DFT results

We ran GGA-PBEsol on LiTi (P4/nmm) and found that its bulk modulus B_0 is 35 GPa.

When Sc4AsTeSeS (P2/m) is calculated with LDA (remark: doubtful: it includes the strain energy of another functional's geometry), the formation energy per atom is -1.7 eV/atom.

We ran GGA-PBEsol on CSc2SnY (P4/mmm) and found that its cell volume per atom is 20 Å^3/atom.

We ran PET-OMat-S (machine-learned potential) on Ag5Zn2 (P-1) and found that its lowest zone-centre optic mode frequency (negative when imaginary) is 67.89 cm^-1.